{"compound": "Pd8Ge2As", "space_group": "R-3c", "system": "slab: large", "method": "RPBE", "remark": "+1.35 eV on another face", "RPBE-calculated oxygen adsorption energy ΔE_O* [eV]": 1.13}
{"compound": "rhombohedral Fe-Ga compound Fe3Ga2 (0001)", "space_group": "R-3m", "method": "RPBE", "RPBE-calculated oxygen adsorption energy ΔE_O* [eV]": -0.11, "RPBE-calculated carbon adsorption energy ΔE_C* [eV]": 2.22, "carbon adsorption energy minus oxygen adsorption energy calculated with the RPBE functional [eV]": 2.323}
{"compound": "cubic Mn3CoSi (manganese cobalt silicide)", "space_group": "P213", "system": "(221) slab", "method": "RPBE", "RPBE-calculated oxygen adsorption energy ΔE_O* [eV]": -1.39, "RPBE-calculated carbon adsorption energy ΔE_C* [eV]": 0.96, "carbon adsorption energy minus oxygen adsorption energy calculated with the RPBE functional [eV]": 2.35}
{"compound": "tetragonal Mg2Ir5SiB2 (110)", "space_group": "P4/mbm", "method": "RPBE", "RPBE-calculated oxygen adsorption energy ΔE_O* [eV]": -0.263, "RPBE adsorption energy of OOH [eV]": 2.19, "relative adsorption energy E_ad(O) − E_ad(OOH) at the RPBE level [eV]": -2.45}
{"compound": "cubic triiron silicide (Fe3Si)", "space_group": "Fm-3m", "system": "(110) slab", "method": "RPBE", "RPBE-calculated oxygen adsorption energy ΔE_O* [eV]": -0.64, "RPBE-calculated carbon adsorption energy ΔE_C* [eV]": 1.99, "carbon adsorption energy minus oxygen adsorption energy calculated with the RPBE functional [eV]": 2.627}
{"compound": "ZrVN", "space_group": "P4/nmm", "system": "(001) surface", "method": "RPBE", "RPBE-calculated oxygen adsorption energy ΔE_O* [eV]": 0.07, "RPBE adsorption energy of CO [eV]": -0.49, "relative adsorption energy E_ad(O) − E_ad(CO) at the RPBE level [eV]": 0.56}
{"compound": "YFe3", "space_group": "R-3m", "system": "(0001) surface", "method": "RPBE", "RPBE-calculated oxygen adsorption energy ΔE_O* [eV]": -1.596}
{"compound": "tetragonal TmNi2Ge2 (thulium nickel germanide)", "space_group": "I4/mmm", "system": "(103) slab", "method": "RPBE", "RPBE-calculated oxygen adsorption energy ΔE_O* [eV]": -0.88, "RPBE adsorption energy of CO [eV]": -1.12, "relative adsorption energy E_ad(O) − E_ad(CO) at the RPBE level [eV]": 0.24}
{"compound": "rhombohedral Ca-Pt-Hg compound Ca3Pt8Hg (0001)", "space_group": "R3m", "method": "RPBE", "RPBE-calculated oxygen adsorption energy ΔE_O* [eV]": 0.46, "RPBE adsorption energy of OH [eV]": -0.50, "relative adsorption energy E_ad(O) − E_ad(OH) at the RPBE level [eV]": 0.95}
{"compound": "bcc iron (110)", "method": "RPBE", "RPBE-calculated oxygen adsorption energy ΔE_O* [eV]": -0.72, "RPBE-calculated carbon adsorption energy ΔE_C* [eV]": 1.26, "carbon adsorption energy minus oxygen adsorption energy calculated with the RPBE functional [eV]": 1.97}
{"compound": "trigonal SrIr2O6 (strontium iridium oxide)", "space_group": "P-31m", "system": "(0001) slab", "method": "RPBE", "RPBE-calculated oxygen adsorption energy ΔE_O* [eV]": 2.379, "RPBE adsorption energy of OOH [eV]": 3.10, "relative adsorption energy E_ad(O) − E_ad(OOH) at the RPBE level [eV]": -0.72}
{"compound": "LiNiPt2O6", "space_group": "C2/m", "system": "(001) surface", "method": "RPBE", "remark": "relaxed again to a volume 11% larger than its try's", "RPBE-calculated oxygen adsorption energy ΔE_O* [eV]": 3.465, "RPBE adsorption energy of OOH [eV]": 4.03, "relative adsorption energy E_ad(O) − E_ad(OOH) at the RPBE level [eV]": -0.56}